Computed values

| compound | space group | case | theory | remark | ΔH relative to the zinc blende (B3) phase [meV/atom] |
|---|---|---|---|---|---|
| ordered Sn0.5Ge0.5 | P63mc | 6 GPa | revPBE | - | 14.78 |
| 2H-SiC | P63mc | at 10 GPa | GGA-PBE | - | 3.39 |
| manganese(II) telluride (MnTe) | P63/mmc | 3 GPa | r²SCAN | doubtful: it includes the strain energy of another functional's geometry | -11.73 |